1. lutetium-doped TiO2 anatase (2 Lu in place of titanium and 1 vacant oxygen site in 16 formula units), most stable of the configurations tested, unstressed, P1 space group, axes in the ideal anatase setting with a ≤ b: PBEsol on r2SCAN+rVV10 geometries (remark: not checked against measurements) avg. Lu Born effective charge (BEC, aa component) 4.24 e, average Born dynamical charge of Lu along b 3.83 e, site-averaged BEC of Lu along c 4.28 e, avg. Ti Born effective charge (BEC, aa component) 6.28 e, average Born dynamical charge of Ti along b 5.93 e, site-averaged BEC of Ti along c 5.38 e